Formula & Case & Method & Remark & Result \\
\hline
(Na, Nb) co-substituted perovskite BaTiO3 (2 Na on Ba sites and 2 Nb on Ti sites per 8 formula units) & single SQS, zero stress, space group Cm, pseudocubic a ≤ b ≤ c & DFT (PBEsol) & not checked against measurements; includes local shifts around the defects & mean polar off-centring of titanium along the a axis 0.067 Å; average Ti polar off-centering along b 0.067 Å; average polar shift of Ti in the c direction 0.159 Å \\
Nd/Ta co-substituted rutile TiO2 (1 Nd and 1 Ta per 16 f.u., each replacing one Ti) & lowest-energy configuration found, relaxed to zero stress, space group Cm, parent rutile axes with a ≤ b & DFT (PBEsol) & not checked against measurements; the rutile cell is partly reconstructed; the rutile cell can't hold a distortion that may lower it; undoped rutile TiO2 comes out much too soft; includes local shifts around the defects & mean polar off-centring of titanium along the a axis 0.012 Å; average Ti polar off-centering along b 0.012 Å; average polar shift of Ti in the c direction 0.081 Å \\
rutile TiO2 with 1 Be for Ti and 2 Sb for Ti in 16 formula units & lowest arrangement found, stress-free, space group P1, the ideal rutile cell's axes a ≤ b & r2SCAN+rVV10 & not checked against measurements; the rutile cell is partly reconstructed; the rutile cell can't hold a distortion that may lower it; undoped rutile TiO2 comes out much too soft; includes local shifts around the defects & mean polar off-centring of titanium along the a axis 0.025 Å; average Ti polar off-centering along b 0.010 Å; average polar shift of Ti in the c direction 0.016 Å \\
anatase TiO2 with 3 B for Ti and 1 interstitial B in 16 formula units & lowest arrangement found, stress-free, space group P1, the ideal anatase cell's axes a ≤ b & DFT (LDA) & not checked against measurements; includes local shifts around the defects & mean polar off-centring of titanium along the a axis 0.013 Å; average Ti polar off-centering along b 0.035 Å; average polar shift of Ti in the c direction 0.003 Å; ionic polarisation using formal charges 12.3 μC/cm2 \\
perovskite BaTiO3 with 2 Y for Ba and 2 Al for Ti in 8 formula units & one quasi-random cell, stress-free, space group Cm, pseudocubic axes a ≤ b ≤ c & DFT (PBEsol) & not checked against measurements; its symmetry isn't settled; includes local shifts around the defects & mean polar off-centring of titanium along the a axis 0.014 Å; average Ti polar off-centering along b 0.014 Å; average polar shift of Ti in the c direction 0.147 Å \\
(La, Al) co-substituted perovskite BaTiO3 (6 La on Ba sites and 6 Al on Ti sites per 8 formula units) & one quasi-random cell, stress-free, space group Ama2, pseudocubic axes a ≤ b ≤ c & DFT (PBEsol) & not checked against measurements; includes local shifts around the defects & mean polar off-centring of titanium along the a axis 0.000 Å; average Ti polar off-centering along b 0.006 Å; average polar shift of Ti in the c direction 0.006 Å; ionic polarisation using formal charges 0.6 μC/cm2 \\
anatase polymorph of TiO2 with 1 Pb and 2 Ta incorporated substitutionally at Ti sites for every 16 formula units & energetically preferred among sampled configurations, mechanically free, P1 structure, axes a ≤ b of the anatase parent cell & DFT (PBEsol) & not checked against measurements; includes local shifts around the defects & mean polar off-centring of titanium along the a axis 0.018 Å; average Ti polar off-centering along b 0.002 Å; average polar shift of Ti in the c direction 0.002 Å \\
Zn/Sb co-substituted rutile TiO2 (1 Zn and 2 Sb per 16 f.u., each replacing one Ti) & putative ground state (lowest found), stress-free, Fmm2, axes of the ideal rutile cell, a ≤ b & DFT (LDA) & not checked against measurements; the rutile cell can't hold a distortion that may lower it; functionals disagree on whether it's polar; undoped rutile TiO2 comes out much too soft; includes local shifts around the defects & mean polar off-centring of titanium along the a axis 0.000 Å; average Ti polar off-centering along b 0.000 Å; average polar shift of Ti in the c direction 0.004 Å; ionic polarisation using formal charges 0.7 μC/cm2 \\
Sr-site-substituted SrTiO3 in the perovskite structure (6 Pb per 8 f.u.) & single quasirandom supercell, fully relaxed at zero pressure, P4mm phase, pseudocubic lattice parameters a ≤ b ≤ c & r2SCAN+rVV10 & not checked against measurements; omits the quantum motion that keeps real SrTiO3 non-polar; includes local shifts around the defects & mean polar off-centring of titanium along the a axis 0.000 Å; average Ti polar off-centering along b 0.000 Å; average polar shift of Ti in the c direction 0.268 Å \\
In/V co-substituted rutile TiO2 (1 In and 1 V per 16 f.u., each replacing one Ti) & lowest-energy configuration found, relaxed to zero stress, space group Cm, parent rutile axes with a ≤ b & DFT (PBEsol) & not checked against measurements; undoped rutile TiO2 comes out much too soft; includes local shifts around the defects & mean polar off-centring of titanium along the a axis 0.008 Å; average Ti polar off-centering along b 0.008 Å; average polar shift of Ti in the c direction 0.077 Å \\
(001)-stacked superlattice of perovskite-structured SrTiO3 and CaTiO3 & 3/1 SL, zero-stress cell, space group 26 (Pmc2₁), pseudocubic frame, a ≤ b & DFT (LDA) & not checked against measurements; omits the quantum motion that keeps real SrTiO3 non-polar & mean polar off-centring of titanium along the a axis 0.034 Å; average Ti polar off-centering along b 0.034 Å; average polar shift of Ti in the c direction 0.000 Å \\